Simulation summary

We ran r²SCAN+rVV10 on P-3m1 CaZn2P2(10-11) covered by P-421c Pd4Se(100) and found that its shortest nearest-neighbour distance across the interface is 2.30 Å and its dipole potential step across the interface is 1.17 eV.
When Pmn21 Cu2MgSiS4(110) covered by Im-3m Mo(100) is calculated with r²SCAN+rVV10, the shortest nearest-neighbour distance across the interface is 2.38 Å and the dipole potential step across the interface is -0.269 eV.
We ran r²SCAN+rVV10 on P63/mmc MoTe2(0001) covered by P4/mmm MnPt(110) and found that its shortest nearest-neighbour distance across the interface is 2.70 Å and its dipole potential step across the interface is 0.278 eV.
We ran r²SCAN+rVV10 on P-4m2 AlInAs2(100) [zincblende (110)] covered by P63/mmc C(0001) and found that its shortest nearest-neighbour distance across the interface is 3.56 Å and its dipole potential step across the interface is -0.286 eV.
We ran r²SCAN+rVV10 on R-3c AlF3(0001) covered by P63/mmc Ta4AlC3(0001) and found that its shortest nearest-neighbour distance across the interface is 1.78 Å and its dipole potential step across the interface is -2.14 eV.
We ran r²SCAN+rVV10 on P63/mmc La(0001) on F-43m BAs(111)B, fit 2 and found that its shortest nearest-neighbour distance across the interface is 3.08 Å.
We ran r²SCAN+rVV10 on P4/n SrBr2(110) covered by Pnnm Zr2Se(100) and found that its shortest nearest-neighbour distance across the interface is 2.83 Å and its dipole potential step across the interface is 1.57 eV.
We ran r²SCAN+rVV10 on Cmce Ba2PdF6(100) covered by Im-3m Na(100) and found that its shortest nearest-neighbour distance across the interface is 2.14 Å and its dipole potential step across the interface is -2.13 eV.
When P-6m2 WC(10-10) on Pnma SrHfO3(010) is calculated with r²SCAN+rVV10, the shortest nearest-neighbour distance across the interface is 2.26 Å and the dipole potential step across the interface is 1.34 eV.
When P42/mnm Bi2MgO6(101) covered by P42/mnm MoO2(101) is calculated with r²SCAN+rVV10, the shortest nearest-neighbour distance across the interface is 1.69 Å and the dipole potential step across the interface is -2.25 eV.
We ran r²SCAN+rVV10 on P21/c La2SiO5(010) covered by P6/mmm YSi2(10-10), lattice match 2 and found that its shortest nearest-neighbour distance across the interface is 1.72 Å and its dipole potential step across the interface is 1.37 eV.
When R-3m Bi2Te3(0001) covered by Pnnm CuSe2(010) is calculated with r²SCAN+rVV10, the shortest nearest-neighbour distance across the interface is 3.48 Å and the dipole potential step across the interface is 0.238 eV.
When Fm-3m Ag(111) on Cc Cu2GeS3(010) is calculated with r²SCAN+rVV10, the shortest nearest-neighbour distance across the interface is 2.51 Å and the dipole potential step across the interface is -0.555 eV.
We ran r²SCAN+rVV10 on R-3m RbNdS2(10-14) covered by C2/m CuAl(11-2) and found that its shortest nearest-neighbour distance across the interface is 2.27 Å and its dipole potential step across the interface is 1.50 eV.
We ran r²SCAN+rVV10 on Fd-3m Si(111) covered by P4/nmm BaHI(001) and found that its shortest nearest-neighbour distance across the interface is 2.74 Å.
When I41/amd ScPO4(110) covered by Pm-3m ScPt(110) is calculated with r²SCAN+rVV10, the shortest nearest-neighbour distance across the interface is 2.15 Å and the dipole potential step across the interface is -0.389 eV.
When Fd-3m LaPt2(111) on Fm-3m Al(111) is calculated with r²SCAN+rVV10, the shortest nearest-neighbour distance across the interface is 2.48 Å.
We ran r²SCAN+rVV10 on I41/a SrMoO4(001) covered by Pm-3m NdZn(110) and found that its shortest nearest-neighbour distance across the interface is 2.34 Å and its dipole potential step across the interface is -0.0861 eV.
When Pnma LaBO3(011) covered by P63/mmc Zr(0001), lattice match 2 is calculated with r²SCAN+rVV10, the shortest nearest-neighbour distance across the interface is 2.19 Å and the dipole potential step across the interface is 3.52 eV.
When F-43m SiC(100) covered by Pnma LaAsTe(101) is calculated with r²SCAN+rVV10, the shortest nearest-neighbour distance across the interface is 2.09 Å.
We ran r²SCAN+rVV10 on P-4m2 InGaP2(100) [zincblende (110)] covered by P63/mmc Be(0001) and found that its shortest nearest-neighbour distance across the interface is 2.24 Å and its dipole potential step across the interface is 1.03 eV.
When Fm-3m Al(100) on Cmcm La3TaO7(001) is calculated with r²SCAN+rVV10, the shortest nearest-neighbour distance across the interface is 1.78 Å and the dipole potential step across the interface is 1.40 eV.
When Pnma Ba3GeO(010) covered by Fm-3m Ni(100) is calculated with r²SCAN+rVV10, the shortest nearest-neighbour distance across the interface is 1.96 Å and the dipole potential step across the interface is 2.60 eV.
When Pm-3m LaAlO3(110) covered by P4/mmm TiAl(110) is calculated with r²SCAN+rVV10, the shortest nearest-neighbour distance across the interface is 1.89 Å and the dipole potential step across the interface is 0.748 eV.
When Amm2 KNbO3(100) covered by Fm-3m Al(100), lattice match 2 is calculated with r²SCAN+rVV10, the shortest nearest-neighbour distance across the interface is 1.78 Å and the dipole potential step across the interface is 2.21 eV.
We ran r²SCAN+rVV10 on R-3m PdCoO2(0001) on Fd-3m ZnAl2O4(111) and found that its shortest nearest-neighbour distance across the interface is 2.15 Å.
We ran r²SCAN+rVV10 on P-3m1 Cs2PtC2(11-20) covered by Pbcn Mo2C(010) and found that its shortest nearest-neighbour distance across the interface is 2.35 Å and its dipole potential step across the interface is 2.20 eV.
We ran r²SCAN+rVV10 on Fm-3m SnF3(110) covered by P213 PtAl(110) and found that its shortest nearest-neighbour distance across the interface is 1.69 Å and its dipole potential step across the interface is -0.190 eV.
We ran r²SCAN+rVV10 on P-421m BaTe3(100) covered by R32 Ni3Se2(01-12) and found that its shortest nearest-neighbour distance across the interface is 2.45 Å and its dipole potential step across the interface is -0.156 eV.
When Ia-3 In2O3(100) covered by Pnna GeAsSe(001) is calculated with r²SCAN+rVV10, the shortest nearest-neighbour distance across the interface is 1.80 Å.
We ran r²SCAN+rVV10 on P-3m1 SnS2(0001) covered by I4/mmm VNi3(112) and found that its shortest nearest-neighbour distance across the interface is 2.08 Å and its dipole potential step across the interface is -0.571 eV.
We ran r²SCAN+rVV10 on P-43m Cu3TaS4(110) covered by P-62m TaN(10-11) and found that its shortest nearest-neighbour distance across the interface is 2.03 Å and its dipole potential step across the interface is 0.0200 eV.